Calculated properties

Q: What does LAK on r²SCAN geometries give for an O atom (bonded to 2 In and 1 Ga; 3.29 Å from the defect) at an O vacancy (charge 0; the missing O was bonded to 3 In and 1 Ga; nearest metals Ga at 1.6 Å, In at 2.1 Å, In at 2.6 Å, In at 2.6 Å and Ga at 3.6 Å) in amorphous In-Ga oxide (In:Ga = 1:1) (remark: such values missed their lab check; a learned potential made the glass)?
A: The ¹⁷O quadrupole coupling constant (C_Q) is 1.59 MHz.

Task: estimate the LAK on r²SCAN geometries result for an O atom (bonded to 3 In; 2.91 Å from the defect) at interstitial H (charge +1; as a hydroxyl; nearest metals In at 2.6 Å, Zn at 2.6 Å, In at 2.6 Å, In at 2.7 Å and In at 3.2 Å) in amorphous In-Zn-O with In:Zn = 1:1 (remark: such values missed their lab check; a learned potential made the glass).
Answer: ¹⁷O quadrupole coupling constant (C_Q) 4.99 MHz